| Formula | Case | Method | r(H-Al) at the TS, bond formed [angstrom] | r(Si-F) at the TS, bond formed [angstrom] | Si-H separation at the saddle point (bond broken in the reaction) [angstrom] | F-Al distance at the transition state, a bond that the reaction breaks, shorter of two [angstrom] | F-Al interatomic distance at the saddle point, longer of two bonds the reaction breaks [angstrom] | Lower bound on the imaginary frequency of the transition state [cm⁻¹] |
|---|---|---|---|---|---|---|---|---|
| (0001) surface of fluorinated α-Al$_2$O$_3$, 15.3 F atoms/nm² | ligand transfer F* + SiHCl(CH3)2 → H* + SiFCl(CH3)2, which hands H to a top Al atom (originally bonded to 3 O and 3 F), 1.37 nm² cell | r2SCAN+rVV10 | 1.56 | 1.67 | 1.99 | 2.22 | 2.98 | 122 |